We ran r2SCAN on La3Pd2Y2 (C2/m, monoclinic) and found that its compression modulus is 41 GPa.
When Al4GaIrSc (P4/mmm, tetragonal) is calculated with r2SCAN, the compression modulus is 113 GPa.